MgS (Cm) by r2SCAN → mass density 2.57 g/cm3, energy above the lowest-energy combination of other phases 51 meV/atom, atomisation energy per atom 3.96 eV atom⁻¹; vs experimental value: MgS (Fm-3m): cohesive energy = 185 kcal/mol (six-coordinate structure); MgS (cubic, Fm-3m): density = 2.68 g/cm³ (theoretical density)